Formula, Symmetry, Theory, Result
Ba2MgGa, R3m, r2SCAN+rVV10, net magnetic moment of the monolayer 0.51 μB per formula unit; monolayer thickness t (top to bottom atomic plane) 4.31 Å; monolayer strain on release from the crystal -0.5 %; centre-to-centre layer separation in the crystal 8.18 Å; shortest interlayer contact 4.79 Å
NiIBr4, C2/c, r2SCAN+U+rVV10, net magnetic moment of the monolayer 1 μB per formula unit; monolayer thickness t (top to bottom atomic plane) 5.81 Å; centre-to-centre layer separation in the crystal 7.80 Å; shortest interlayer contact 3.63 Å
TlPuBr4, C2/m, r2SCAN+rVV10, net magnetic moment of the monolayer 5 μB per formula unit; monolayer thickness t (top to bottom atomic plane) 3.19 Å; centre-to-centre layer separation in the crystal 5.70 Å; shortest interlayer contact 3.67 Å
NiPSe4, C2/m, r2SCAN+rVV10, net magnetic moment of the monolayer 0.51 μB per formula unit; monolayer thickness t (top to bottom atomic plane) 2.84 Å; centre-to-centre layer separation in the crystal 5.98 Å; shortest interlayer contact 3.67 Å
Np2O2IBr, P4mm, r2SCAN+rVV10, net magnetic moment of the monolayer 8 μB per formula unit; monolayer thickness t (top to bottom atomic plane) 5.87 Å; centre-to-centre layer separation in the crystal 8.41 Å; shortest interlayer contact 3.90 Å
Ti2I3Br, Pmn21, r2SCAN+U+rVV10, net magnetic moment of the monolayer 0.00 μB per formula unit; monolayer thickness t (top to bottom atomic plane) 3.42 Å; monolayer strain on release from the crystal 0.0 %; centre-to-centre layer separation in the crystal 6.74 Å; shortest interlayer contact 4.12 Å
VSeS, P3m1, r2SCAN+rVV10, net magnetic moment of the monolayer 1.05 μB per formula unit; monolayer thickness t (top to bottom atomic plane) 2.96 Å; monolayer strain on release from the crystal -0.3 %; centre-to-centre layer separation in the crystal 5.95 Å; shortest interlayer contact 3.57 Å
Ta7S12, C2/m, r2SCAN+rVV10, net magnetic moment of the monolayer 0.52 μB per formula unit; monolayer thickness t (top to bottom atomic plane) 9.35 Å; monolayer strain on release from the crystal 0.0 %; centre-to-centre layer separation in the crystal 12.39 Å; shortest interlayer contact 3.58 Å
MnCrS4, P2/m, r2SCAN+rVV10, net magnetic moment of the monolayer 5.15 μB per formula unit; monolayer thickness t (top to bottom atomic plane) 2.74 Å; centre-to-centre layer separation in the crystal 5.63 Å; shortest interlayer contact 3.52 Å
CrTa2Se6, C2/m, r2SCAN+rVV10, net magnetic moment of the monolayer 2.51 μB per formula unit; monolayer thickness t (top to bottom atomic plane) 3.14 Å; monolayer strain on release from the crystal 0.0 %; centre-to-centre layer separation in the crystal 6.35 Å; shortest interlayer contact 3.78 Å
Nb7Se12, C2/m, r2SCAN+rVV10, net magnetic moment of the monolayer 0.81 μB per formula unit; monolayer thickness t (top to bottom atomic plane) 9.90 Å; monolayer strain on release from the crystal 0.0 %; centre-to-centre layer separation in the crystal 13.04 Å; shortest interlayer contact 3.72 Å
HfVSe4, P2/m, r2SCAN+rVV10, net magnetic moment of the monolayer 1.17 μB per formula unit; monolayer thickness t (top to bottom atomic plane) 3.19 Å; monolayer strain on release from the crystal 0.0 %; centre-to-centre layer separation in the crystal 6.34 Å; shortest interlayer contact 3.74 Å